Simulation summary

AgBr4CoNa (I-4, No. 82); r²SCAN+U+rVV10; field gradient Vzz (Na): 0.65 ×10²¹ V/m²; field gradient's asymmetry (Na): 0.00; quadrupole coupling size (Na): 1.65 MHz; highest NQR line (Na): 0.823 MHz; field gradient Vzz (Ag): 4.54 ×10²¹ V/m²; field gradient's asymmetry (Ag): 0.00
L12 YPt3 (Pm-3m); r2SCAN meta-GGA; field gradient Vzz (Y): 0.00 ×10²¹ V/m²
CsScTe3Zn (Cmcm, No. 63); r²SCAN+rVV10; field gradient Vzz (Cs): 5.09 ×10²¹ V/m²; field gradient's asymmetry (Cs): 0.30; quadrupole coupling size (Cs): 0.422 MHz; highest NQR line (Cs): 0.090 MHz; field gradient Vzz (Zn): -2.04 ×10²¹ V/m²; field gradient's asymmetry (Zn): 0.75
GdS4SiTl (P2_1, No. 4); r²SCAN+rVV10; field gradient Vzz (Tl): 6.97 ×10²¹ V/m²; field gradient's asymmetry (Tl): 0.48; field gradient Vzz (Gd): -7.30 ×10²¹ V/m²; field gradient's asymmetry (Gd): 0.97; quadrupole coupling size (Gd): 224 MHz; highest NQR line (Gd): 129 MHz
Hf4Pd3Rh (Pm, No. 6); r2SCAN meta-GGA; field gradient Vzz (Rh): 8.56 ×10²¹ V/m²; field gradient's asymmetry (Rh): 0.01
Co2CuNNi (P4/mmm, No. 123); r2SCAN meta-GGA; field gradient Vzz (Co): 4.92 ×10²¹ V/m²; field gradient's asymmetry (Co): 0.47; quadrupole coupling size (Co): 50.0 MHz; highest NQR line (Co): 10.5 MHz; field gradient Vzz (Ni): 4.51 ×10²¹ V/m²; field gradient's asymmetry (Ni): 0.00
Cs2U3S8 (C2/m); r²SCAN+rVV10; field gradient Vzz (Cs): -7.79 ×10²¹ V/m²; field gradient's asymmetry (Cs): 0.24; quadrupole coupling size (Cs): 0.646 MHz; highest NQR line (Cs): 0.138 MHz
As3H2LiO9 (P2_1/c, No. 14); r2SCAN meta-GGA; field gradient Vzz (Li): -0.101 ×10²¹ V/m²; field gradient's asymmetry (Li): 0.48; quadrupole coupling size (Li): 0.098 MHz; highest NQR line (Li): 0.051 MHz